Calculated properties

According to r²SCAN, Sr3WO6 [P21/c] (temperature: 300) has a κL along c at 300 K (r2SCAN-BTE) of 1.92 W/(m K).
At the r²SCAN level, rhombohedral AlSi2As [R3m, #160] (temperature: 300) shows a κL along c at 300 K (r2SCAN-BTE) of 54.45 W/(m K).
At the r²SCAN+rVV10 level, cubic GaAl7Sb8 [F-43m, #216] (temperature: 300) shows a κL along c at 300 K (r2SCAN-BTE) of 41.54 W/(m K).
According to r²SCAN, CdSiSb2 [I-42d] (temperature: 300) has a κL along c at 300 K (r2SCAN-BTE) of 5.75 W/(m K).
At the r²SCAN level, triclinic K3Li2AlGe2S8 [P1, #1] (temperature: 300) shows a κL along c at 300 K (r2SCAN-BTE) of 0.75 W/(m K).
At the r²SCAN level, monoclinic vanadyl arsenate [C2, #5] (temperature: 300) shows a κL along c at 300 K (r2SCAN-BTE) of 6.87 W/(m K).
According to r²SCAN+rVV10, orthorhombic Y2TeS2 [Immm, #71] (temperature: 300) has a κL along c at 300 K (r2SCAN-BTE) of 3.45 W/(m K).
At the r²SCAN+rVV10 level, wurtzite beryllium telluride [P63mc, #186] (temperature: 300) shows a κL along c at 300 K (r2SCAN-BTE) of 61.53 W/(m K).
According to r²SCAN, rhombohedral InAl(BO3)2 [R-3, #148] (temperature: 300) has a κL along c at 300 K (r2SCAN-BTE) of 16.74 W/(m K).
According to r²SCAN, rock-salt magnesium selenide (temperature: 300) has a κL along c at 300 K (r2SCAN-BTE) of 10.78 W/(m K).
At the r²SCAN+rVV10 level, orthorhombic LiIn3GaP3TeS [Imm2, #44] (temperature: 300) shows a κL along c at 300 K (r2SCAN-BTE) of 3.01 W/(m K).
At the r²SCAN+rVV10 level, cubic CdSeS [P213, #198] (temperature: 300) shows a κL along c at 300 K (r2SCAN-BTE) of 2.12 W/(m K).
At the r²SCAN level, Zn3BeSe4 [P-43m] (temperature: 300) shows a κL along c at 300 K (r2SCAN-BTE) of 15.83 W/(m K) and a relative increase in r²SCAN κ_lat at T = 300 K on removing phonon-isotope scattering of 7.9 %.
According to r²SCAN, calcite-type aluminum orthoborate [R-3c, #167] (temperature: 300) has a κL along c at 300 K (r2SCAN-BTE) of 42.53 W/(m K).
At the r²SCAN+rVV10 level, orthorhombic CsGaSb4 [Pnma, #62] (temperature: 300) shows a κL along c at 300 K (r2SCAN-BTE) of 0.76 W/(m K).
According to r²SCAN, hexagonal CaAsPO6 [P-6c2, #188] (temperature: 300) has a κL along c at 300 K (r2SCAN-BTE) of 9.43 W/(m K).
According to r²SCAN, orthorhombic GeSiB7As7 [Pmm2, #25] (temperature: 300) has a κL along c at 300 K (r2SCAN-BTE) of 101.71 W/(m K) and a relative increase in r²SCAN κ_lat at T = 300 K on removing phonon-isotope scattering of 18.1 %.
According to r²SCAN+rVV10, tetragonal GeSiSe4 [I-4, #82] (temperature: 300) has a κL along c at 300 K (r2SCAN-BTE) of 5.83 W/(m K).
According to r²SCAN, Ba3LaBi3 [R3c] (temperature: 300) has a κL along c at 300 K (r2SCAN-BTE) of 0.99 W/(m K).
According to r²SCAN, calcite lutetium borate (temperature: 300) has a κL along c at 300 K (r2SCAN-BTE) of 9.42 W/(m K).
According to r²SCAN+rVV10, trigonal YSi3O [P-3m1, #164] (temperature: 300) has a κL along c at 300 K (r2SCAN-BTE) of 10.93 W/(m K).
At the r²SCAN level, wurtzite silicon carbide (temperature: 300) shows a κL along c at 300 K (r2SCAN-BTE) of 425.43 W/(m K). Measurements on SiC (4H, P63mc) find a thermal conductivity of 345 W/(m K) (single crystal, along c, 300 K, semi-insulating).
At the r²SCAN+rVV10 level, trigonal RaCu2SnTe4 [P3121, #152] (temperature: 300) shows a κL along c at 300 K (r2SCAN-BTE) of 0.82 W/(m K).
At the r²SCAN level, monoclinic Al4Si3O12 [C2/m, #12] (temperature: 300) shows a κL along c at 300 K (r2SCAN-BTE) of 20.31 W/(m K).
At the r²SCAN+rVV10 level, tetragonal Ag2ZnSiTe4 [I-42m, #121] (temperature: 300) shows a κL along c at 300 K (r2SCAN-BTE) of 0.92 W/(m K).
At the r²SCAN level, SrB2C8 [Ima2] (temperature: 300) shows a κL along c at 300 K (r2SCAN-BTE) of 77.87 W/(m K).
According to r²SCAN, LiAl2AsS2 [I-4m2] (temperature: 300) has a κL along c at 300 K (r2SCAN-BTE) of 12.44 W/(m K).
According to r²SCAN, orthorhombic Ba2ZnAs2 [Ibam, #72] (temperature: 300) has a κL along c at 300 K (r2SCAN-BTE) of 1.71 W/(m K).
At the r²SCAN+rVV10 level, monoclinic Hg2Se5 [C2, #5] (temperature: 300) shows a κL along c at 300 K (r2SCAN-BTE) of 0.79 W/(m K).
According to r²SCAN+rVV10, chalcopyrite BeSnAs2 [I-42d] (temperature: 300) has a κL along c at 300 K (r2SCAN-BTE) of 22.75 W/(m K).
At the r²SCAN level, HfTa8Pt8AuGa9 [P31m] (temperature: 300) shows a κL along c at 300 K (r2SCAN-BTE) of 19.33 W/(m K).
According to r²SCAN, chalcopyrite ZnGeP2 [I-42d] (temperature: 300) has a κL along c at 300 K (r2SCAN-BTE) of 41.47 W/(m K) and a relative increase in r²SCAN κ_lat at T = 300 K on removing phonon-isotope scattering of 8.7 %. In the lab, it shows a thermal conductivity of 36 W/(m K) (chalcopyrite, single crystal, along c).